{"compound": "In4Bi", "space_group": "P-3m1", "method": "MACE-MPA-0 (machine-learned potential)", "lowest optical phonon at the zone centre (negative if imaginary) [cm⁻¹]": 12.61}
{"compound": "BiSbO4 (bismuth antimonate)", "space_group": "I4_1/a, #88", "method": "MACE-MPA-0 (machine-learned potential)", "lowest optical phonon at the zone centre (negative if imaginary) [cm⁻¹]": 52.94}